Q: What does LAK on r²SCAN geometries give for an O atom (bonded to 2 In and 1 Ga; 3.91 Å from the defect) at an O vacancy holding one H (charge -1; as H on metal; the missing O was bonded to 1 Ga and 2 Zn; nearest metals Ga at 1.7 Å, Zn at 1.9 Å, Zn at 2.1 Å, Ga at 3.2 Å and Ga at 3.6 Å) in amorphous-phase InGaZnO4 (remark: such values missed their lab check; a learned potential made the glass; it may ionize in a larger cell; metals trap two of the electrons, and in HSE06 such forms are almost never as stable as charge +1)?
A: The nuclear quadrupole coupling constant C_Q of ¹⁷O is -4.72 MHz.

Q: What does r²SCAN with semicore states give for an O atom (bonded to 2 In and 2 Zn at 1.94 to 2.25 Å) in amorphous In-Ga-Zn oxide (In:Ga:Zn = 2:1:2) (defect-free, quenched sample 2) (remark: such values missed their lab check; a learned potential made the glass)?
A: The nuclear quadrupole coupling constant C_Q of ¹⁷O is 1.89 MHz.

Q: What does r²SCAN with semicore states give for an O atom (bonded to 3 In and 1 Ga at 1.88 to 2.20 Å) in amorphous In-Ga-O with In:Ga = 3:1 (quenched structure 3, no defects) (remark: such values missed their lab check; a learned potential made the glass)?
A: The nuclear quadrupole coupling constant C_Q of ¹⁷O is 2.93 MHz.

Task: estimate the LAK on r²SCAN geometries result for an O atom (bonded to 2 In and 1 Ga; 3.31 Å from the defect) at an O vacancy holding one H (charge +1; as H on metal; the missing O was bonded to 2 In and 2 Ga; nearest metals Ga at 1.8 Å, Ga at 2.1 Å, In at 2.5 Å, In at 2.5 Å and Zn at 3.2 Å) in amorphous In-Ga-Zn-O (In:Ga:Zn = 4:2:3) (remark: such values missed their lab check; a learned potential made the glass).
Answer: nuclear quadrupole coupling constant C_Q of ¹⁷O 4.72 MHz

Task: estimate the LAK on r²SCAN geometries result for an O atom (bonded to 2 In and 1 Zn; 2.97 Å from the defect) at interstitial H (charge -1; as H on metal; nearest metals In at 1.9 Å, In at 2.1 Å, In at 3.6 Å, In at 3.7 Å and In at 3.8 Å) in amorphous In-Zn oxide (In:Zn = 2:1) (remark: such values missed their lab check; a learned potential made the glass; usually not the lowest form at this charge).
Answer: nuclear quadrupole coupling constant C_Q of ¹⁷O 4.67 MHz

Q: What does LAK on r²SCAN geometries give for an O atom (bonded to 1 In and 3 Zn; 3.94 Å from the defect) at interstitial H (charge +1; as a hydroxyl; nearest metals Zn at 2.3 Å, Zn at 2.4 Å, Zn at 2.4 Å, Zn at 2.6 Å and Zn at 2.6 Å) in amorphous In-Zn oxide (In:Zn = 1:3) (remark: such values missed their lab check; a learned potential made the glass)?
A: The nuclear quadrupole coupling constant C_Q of ¹⁷O is -2.80 MHz.

Q: What does r²SCAN with semicore states give for an O atom (bonded to 2 In and 1 Ga at 1.86 to 2.20 Å) in amorphous In-Ga-Zn-O (In:Ga:Zn = 4:1:1) (quenched structure 4, no defects) (remark: such values missed their lab check; a learned potential made the glass; the sign means little, as η is near 1)?
A: The nuclear quadrupole coupling constant C_Q of ¹⁷O is -5.41 MHz.

Task: estimate the LAK on r²SCAN geometries result for an O atom (bonded to 3 Ga at 1.84 to 1.92 Å) in amorphous Ga-Zn-O with Ga:Zn = 5:1 (quenched structure 2, no defects) (remark: such values missed their lab check; a learned potential made the glass).
Answer: nuclear quadrupole coupling constant C_Q of ¹⁷O 4.88 MHz

Q: What does LAK on r²SCAN geometries give for an O atom (bonded to 1 In and 2 Ga; 3.87 Å from the defect) at interstitial H (charge +1; as a hydroxyl; nearest metals Ga at 2.5 Å, Ga at 2.5 Å, Ga at 2.7 Å, Ga at 2.7 Å and Ga at 2.8 Å) in amorphous In-Ga-Zn-O (In:Ga:Zn = 1:4:1) (remark: such values missed their lab check; a learned potential made the glass)?
A: The nuclear quadrupole coupling constant C_Q of ¹⁷O is 4.71 MHz.

Task: estimate the LAK on r²SCAN geometries result for an O atom (bonded to 1 In, 1 Ga and 1 Zn at 1.83 to 2.13 Å) (the higher in coupling of 2 such) in amorphous In-Ga-Zn-O (In:Ga:Zn = 2:2:1) (quenched structure 1, no defects) (remark: such values missed their lab check; a learned potential made the glass).
Answer: nuclear quadrupole coupling constant C_Q of ¹⁷O 4.99 MHz

Q: What does HSE06 on r²SCAN geometries give for an O atom (bonded to 2 In and 1 Zn; 3.45 Å from the defect) at an O vacancy holding one H (charge -1; as H on metal; the missing O was bonded to 2 In and 2 Zn; nearest metals In at 1.3 Å, In at 1.7 Å, In at 2.8 Å, Zn at 3.8 Å and Ga at 3.8 Å) in amorphous In-Ga-Zn-O (In:Ga:Zn = 3:1:2) (remark: such values missed their lab check; a learned potential made the glass; metals trap two of the electrons, and in HSE06 such forms are almost never as stable as charge +1)?
A: The nuclear quadrupole coupling constant C_Q of ¹⁷O is 3.02 MHz.

Task: estimate the LAK on r²SCAN geometries result for an O atom (bonded to 4 In; 2.94 Å from the defect) at interstitial H (charge -1; as H on metal; nearest metals In at 1.8 Å, In at 1.9 Å, In at 3.2 Å, In at 3.3 Å and In at 3.4 Å) in amorphous-phase In2O3 (remark: such values missed their lab check; a learned potential made the glass; usually not the lowest form at this charge; includes a lasting rearrangement of the glass).
Answer: nuclear quadrupole coupling constant C_Q of ¹⁷O -1.00 MHz

Task: estimate the r2SCAN result for an O atom (bonded to 3 In; to 4 In without the defect; 3.33 Å from the defect) at an O vacancy (charge 0; the missing O was bonded to 3 In and 1 Ga; nearest metals In at 1.3 Å, Ga at 2.0 Å, In at 2.4 Å, In at 2.5 Å and Zn at 3.1 Å) in amorphous In-Ga-Zn-O (In:Ga:Zn = 1:2:1) (remark: such values missed their lab check; a learned potential made the glass).
Answer: nuclear quadrupole coupling constant C_Q of ¹⁷O 4.76 MHz and electric field gradient asymmetry parameter 0.16

Q: What does LAK on r²SCAN geometries give for an O atom (bonded to 1 In, 1 Ga and 2 Zn at 1.87 to 2.24 Å) (the higher in coupling of 2 such) in amorphous In-Ga-Zn-O (In:Ga:Zn = 1:3:6) (quenched structure 3, no defects) (remark: such values missed their lab check; a learned potential made the glass)?
A: The nuclear quadrupole coupling constant C_Q of ¹⁷O is 2.72 MHz.

Q: What does HSE06 on r²SCAN geometries give for an O atom (bonded to 3 In and 1 Zn; 3.20 Å from the defect) at an O vacancy holding two H (charge +2; as one H on metal and a hydroxyl; the missing O was bonded to 2 In, 1 Ga and 1 Zn; nearest metals In at 2.1 Å, Zn at 2.2 Å, In at 2.2 Å, Ga at 2.4 Å and Ga at 3.7 Å) in amorphous In-Ga-Zn-O (In:Ga:Zn = 10:1:1) (remark: such values missed their lab check; a learned potential made the glass)?
A: The nuclear quadrupole coupling constant C_Q of ¹⁷O is -1.75 MHz.

Task: estimate the LAK on r²SCAN geometries result for an O atom (bonded to 1 In and 3 Zn; to 3 Zn without the defect; 3.84 Å from the defect) at an O vacancy holding one H (charge -1; as H on metal; the missing O was bonded to 1 In, 1 Ga and 2 Zn; nearest metals In at 1.9 Å, Ga at 1.9 Å, Zn at 2.4 Å, Zn at 2.4 Å and Zn at 3.4 Å) in amorphous In-Ga-Zn oxide (In:Ga:Zn = 2:1:3) (remark: such values missed their lab check; a learned potential made the glass; it may ionize in a larger cell; metals trap two of the electrons, and in HSE06 such forms are almost never as stable as charge +1).
Answer: nuclear quadrupole coupling constant C_Q of ¹⁷O -2.56 MHz